Calculated properties

tetragonal Ir5Nb4Sb5 (I-4) was studied in DFT-r2SCAN, where its Sb 5p electron count per atom (filled states) equals 3.4 and its centre of gravity of the occupied Sb 5p states with respect to the top of the valence band equals -3.48 eV.

Within DFT-r2SCAN, Gd3NbO7 (Pc) is found to have a Gd 5d electron count per atom (filled states) of 1.2, a centre of gravity of the occupied Gd 5d states with respect to the top of the valence band of -2.59 eV, a Gd 4f electron count per atom (filled states) of 7.1, a centre of gravity of the occupied Gd 4f states with respect to the top of the valence band of -2.34 eV, a Nb 4d electron count per atom (filled states) of 2.5 and a centre of gravity of the occupied Nb 4d states with respect to the top of the valence band of -3.93 eV.

Within DFT-r2SCAN, monoclinic Nb5V (C2/m) is found to have a Nb 4d electron count per atom (filled states) of 4.3, a barycentre of the filled part of the Nb 4d band referenced to the Fermi energy of -1.73 eV, a V 3d electron count per atom (filled states) of 3.8 and a barycentre of the filled part of the V 3d band referenced to the Fermi energy of -1.40 eV.

In2S3 (Cc) was studied in r²SCAN+rVV10, where its In 5s electron count per atom (filled states) equals 0.9, its centre of gravity of the occupied In 5s states with respect to the top of the valence band equals -6.29 eV, its In 5p electron count per atom (filled states) equals 1.5, its S 3p electron count per atom (filled states) equals 4.6 and its centre of gravity of the occupied S 3p states with respect to the top of the valence band equals -2.36 eV.